DFT results

r2SCAN+rVV10 predicts that the (0001) rhombohedral Pd₃Te₂ surface (#155) (5.3-Å-thick slab) has a WF of 4.63 eV.
M08-HX gives a phosphorus-for-nitrogen substitution (P_{N}) (next to 4 Al) in orthorhombic ordered Sc₀.₄Al₀.₆N (#44) (1 of 25 replaced) a theoretical widest band gap in the vicinity of the Fermi level of 5.152 eV and a theoretical energy of the lowest unoccupied state relative to the highest occupied state of 5.152 eV.